Compound & Symmetry & Case & Theory & Remark & Result \\
\hline
gas-phase e⁻ + NbF$_5$(OC4H8) → [NbF$_5$]⁺ + OC4H8 + 2 e⁻ & - & thf: tetrahydrofuran & r2SCAN-D4//ωB97X-D3(BJ) & not checked against measurements & reaction threshold energy from thermochemistry at 0 K 14.34 eV \\
amorphous In-Zn oxide (In:Zn = 2:1) & - & O atom (bonded to 4 In; 3.15 Å from the defect) at an O vacancy (charge +2; the missing O was bonded to 4 In and 1 Zn; nearest metals Zn at 2.3 Å, In at 2.4 Å, In at 2.4 Å, In at 2.5 Å and In at 2.8 Å) & HSE06 on r2SCAN geometries & such values missed their lab check; a learned potential made the glass; includes a lasting rearrangement of the glass & ¹⁷O NMR quadrupolar coupling parameter C_Q 2.66 MHz \\
ZrB2 & P6/mmm & Be on Zr's site & optB86b-vdW on r2SCAN geometries & not checked against measurements; may not be converged with the cell's size & dissolution energy of Be with elemental bulk Be and Zr as reference states 4.46 eV \\
gaseous BI2 & - & name: boron diiodide & binary-encounter-Bethe (BEB) theory on G0W0 levels//ωB97X-D3(BJ) & not checked against measurements & electron energy E$_{max}$ at peak ionization cross section 54 eV \\
MgO & Fm-3m & Na on Mg's site next to Na on Mg's site, in its lowest form at each charge & DD-r2SCAN & the pair may not be bound; not checked against measurements & defect relaxation volume in charge state -2 at E$_F$ = E$_{VBM}$ 12.2 Å^3; ΔV$_{rel}$ (q = -2, E$_F$ = E$_C$) -8.6 Å^3; minimum dE_f/dε over defect orientations for biaxial tensile strain in the (001) plane, q = -2, E$_F$ at the VBM -197 meV/%; maximum dE_f/dε over defect orientations for biaxial tensile strain in the (001) plane, q = -2, E$_F$ at the VBM -190 meV/%; rate of change of the formation energy with uniaxial-stress tensile strain along [110], q = -2, Fermi energy at the valence band edge, lowest value over orientations -103 meV/%; maximum strain derivative of the defect formation energy over orientations, uniaxial tension along [110], charge state -2, Fermi level at the VBM -82 meV/% \\
bixbyite In$_2$O$_3$ & - & H$_{\mathrm{i}}$–O$_{\mathrm{i}}$, net magnetization 1 μB (q = +2), 0 μB (q = +1), metastable geometry for q = +1 & HSE06 + one-dimensional multiphonon theory & the pair isn't bound at some charges; other routes probably dominate; such values missed their lab check badly, and real capture can be far faster & direct multiphonon electron capture cross-section at 300 K, charge state +2 2.4e-15 cm²; direct multiphonon electron capture cross-section at 150 K, charge state +2 3.6e-15 cm²; direct multiphonon electron capture cross-section at 450 K, charge state +2 1.9e-15 cm²; direct multiphonon rate coefficient for electron capture at T = 300 K into the defect with initial charge q = +2 6.1e-08 cm³/s; E$_a$ of the electron capture cross section around 300 K, defect initially in charge state +2 -0.01 eV \\
Cu(111) clean surface & - & reaction Me* + H* → CH4 (ligand's removal by adsorbed hydrogen; following CH4 → Me* + H*), A = 0.88 nm² per surface cell & r2SCAN+rVV10 & - & q$_B$(reacting C, TS) -0.21 e; q$_B$(reacting H, TS) -0.11 e \\
amorphous InGaO_x (In/Ga = 1/2) & - & O atom (bonded to 2 In and 1 Ga; 2.91 Å from the defect) at interstitial H (charge +1; as a hydroxyl; nearest metals Ga at 2.5 Å, In at 2.6 Å, Ga at 2.6 Å, In at 2.7 Å and In at 2.9 Å) & DFT (r2SCAN) & such values missed their lab check; a learned potential made the glass & ¹⁷O NMR quadrupolar coupling parameter C_Q 4.48 MHz; asymmetry η$_Q$ of the quadrupole coupling tensor 0.49 \\
reaction of the GaN model cluster Ga(OH)$_2$(H$_2$O)-NHGa(OH)$_2$(H$_2$O) with HF$_2$⁻ and NH$_4$⁺ in water that breaks the Ga–N bond & - & 3 extra explicit H2O, [etchant] = 1 M (pre-associated), not the lowest path found, metal first coordinates the incoming group & PBE0-D3(BJ)/SMD//B3LYP-D4 & this method missed its lab check; the metal has fewer neighbors than in many solids, so may react far more easily than its film; the metal may hold too few waters; ωB97M-V's barriers on metals are below measured ones; forms with a further bridge, which can be much lower, were left out & effective activation Gibbs energy at 25 °C (maximum rise above the lowest preceding minimum, reactants included) 64.3 kJ/mol \\
ordered AlSb$_{0.125}$As$_{0.875}$ & F$\bar{4}$3m, cubic & K$_{\mathrm{Al}}$, ordered-alloy host, Wyckoff position 16e, coordinated by 4 As atoms (mean bond length 2.48 Å) & DFT (r2SCAN) & the spin is unsure & number of unpaired electrons in the 0 charge state 2; number of unpaired electrons in the -1 charge state 1; number of unpaired electrons in the -2 charge state 0.0; on-site magnetic moment of K in the 0 charge state, integrated over the PAW sphere 0.06 μ_B \\
amorphous In-Ga-Zn oxide (In:Ga:Zn = 2:1:3) & - & O atom (bonded to 2 In and 2 Zn; 3.02 Å from the defect) at interstitial H (charge +1; as a hydroxyl; nearest metals Zn at 2.4 Å, In at 2.5 Å, Zn at 2.7 Å, In at 2.7 Å and Ga at 3.0 Å) & LAK on r2SCAN geometries & such values missed their lab check; a learned potential made the glass; includes a lasting rearrangement of the glass & ¹⁷O NMR quadrupolar coupling parameter C_Q -3.06 MHz \\
otherwise uncovered (110) surface of InAs & - & reaction H2(g) + Cl* → H* + HCl(g) (exchange with a surface group; the molecule's H atom bonds to the surface group's Cl atom, and the rest of the molecule stays on the surface) at a surface In atom, neighbouring As site occupied by H, cell area 1.57 nm² & rev-vdW-DF2//r2SCAN+rVV10 & not checked against measurements & adsorption energy of the reactant before it reacts (negative values mean binding) -0.09 eV; reaction energy after desorption of the gaseous product, relative to the separated reactants 1.24 eV; reaction energy from separated reactants to adsorbed products, before desorption 1.00 eV; energy cost of desorbing the gaseous product from the surface 0.24 eV \\